DFT results

## La4CoSnBi (#11), Vac_{Sn}^×, vs. pure elements, 28 atoms/cell
PBEsol results
remark: doubtful: it relaxed to a cell whose proportions differ from the given one's by over 8%
formation energy: 2.9 eV

## TiPd2 (#139), Ta_{Pd}, 1 in every 18 substituted
HISS results
density of states within about 0.4 eV of the Fermi level: 0.465 states/eV per atom

## MgLaCu2Al (100) surface (#119), slab thickness = 6.2 Å
HSE06 results
remark: doubtful: it includes the strain energy of another functional's geometry
surface energy: 1.1 J/m²

## ordered Ge0.75Si0.25 (#160), In_{Ge} (site 1 of 6), 1 in every 24 substituted
HSE06 results
theoretical gap between filled and empty levels: 0.000 eV

## GdCrO4 (gadolinium chromate(V)) (#141), (110) surface, slab thickness = 10.1 Å
PBEsol results
spin polarisation near the Fermi level: 98.17 %
largest spin moment on one atom: 6.888 μB

## YInV2O8 (#119), Ti_{V} (site 2 of 2), 1 in every 8 substituted
mBEEF results
remark: doubtful: it includes the strain energy of another functional's geometry
substitution energy: 1.1 eV

## La6GeTe3S2 (010) surface (#12), slab thickness = 19.3 Å
HSE06 results
theoretical band gap: 0.0 eV

## KNiAu3C6N6 (#149), B_{C}, 1 in every 12 substituted
HSE06 results
lattice constant c: 7.492 Å
mean distance from the doped site to its nearest neighbour: 1.298 Å
change in volume per atom: -1.052 %